First-principles data

Formula	Space group	Case	Functional	Remark	Result
diamond cubic Si	-	Co_{Si} defect, 1E20 defects/cc, defect charge +1, free-carrier scattering off	HSE06 (partly with r2SCAN force constants) + T-matrix and Boltzmann transport	the same calculation in r2SCAN missed its lab check on dopants that give free carriers; from a small supercell, whose images affect the defect strongly	drop in κ_lat at T = 300 K 46 %; increase in thermal resistivity at 300 K 4.8 m K/kW
wurtzite GaN	-	O_{N} defect, +1 charge state, 1 × 10²⁰ defects per cm³, excluding scattering by free carriers, isotropic average	r2SCAN + T-matrix and Boltzmann transport	this method missed its lab check on dopants that give free carriers; the defect's scattering is probably a little low	drop in κ_lat at T = 300 K 18 %; increase in thermal resistivity at 300 K 0.92 m K/kW
cubic BAs	F-43m	Fe on B's site, charge +1, no free-carrier scattering, 1e20 defects/cm³	PBEsol (partly with r2SCAN force constants) + T-matrix and Boltzmann transport	the same calculation in r2SCAN missed its lab check on dopants that give free carriers; from a small supercell, whose images affect the defect strongly	drop in κ_lat at T = 300 K 87 %; increase in thermal resistivity at 300 K 5.4 m K/kW
beta-Si3N4	P63/m	In on Si's site, charge -1, no free-carrier scattering, 1e20 defects/cm³, averaged over directions	PBEsol (partly with r2SCAN force constants) + T-matrix and Boltzmann transport	the same calculation in r2SCAN missed its lab check on dopants that give free carriers; the defect's scattering is probably a little low; may not be converged in the phonon mesh; this method makes the pure crystal's conductivity far too high; a defect's relative effect may be much too large	drop in κ_lat at T = 300 K 67 %